Simulation summary

MgCuP (101̄0) (space group No. 186), d_slab = 10.2 Å
functional: PET-MAD-S 1.6+D3(BJ) (machine-learned potential)
remark: doubtful: the cells may differ in a second way, such as a distortion that only some of them made, so their differences needn't come from the stated change
surface energy γ: 1.40 J/m2

AuCu3-type YbIn₃ (111), d_slab = 13.2 Å
functional: LDA
remark: doubtful: it includes the strain energy of another functional's geometry
surface energy γ: 0.84 J/m2

CoNi₃Si₄ (010) (space group No. 26), d_slab = 11.3 Å
functional: r2SCAN
surface energy γ: 2.88 J/m2

SrMg2Sn2 (space group P4/nmm), (100) surface, 9.5 Å film
functional: r²SCAN+rVV10
surface energy γ: 0.74 J/m2